Simulation summary

With r2SCAN, we obtain for Sr2PbS3 in P-3m1 a V/N of 27.4 Å³/atom.

With MACE-MPA-0 (machine-learned potential), we obtain for Ca2AlIn3O8 in Pm a V/N of 13.5 Å³/atom.